Calculated properties

rev-vdW-DF2 predicts that Co(CO)3(NO) on clean Ru(0001) (associative (non-dissociative) adsorption at 0.99 nm⁻²) (remark: partly dissociated, with a bond stretched by over 18%) has a minimum Co-Ru distance between adsorbate Co and surface Ru of 2.48 Å.